DFT results

- S at the Σ3(112)[1-10] symmetric tilt GB in fcc Cu, substitutional at Cu site, 1.6 solute atoms/nm²: r2SCAN smallest distance between an sulfur atom and any copper atom 2.41 Å, Bader partial charge on the S solute -0.77 e, normal expansion relative to the clean grain boundary 0.11 Å